Computed values

CH adsorbed on the Al-terminated Ni2Al3(10-11) surface; rev-vdW-DF2; d_min(C–Al), adsorbate C to surface Al 2.04 Å; C–H bond distance in the adsorbate 1.10 Å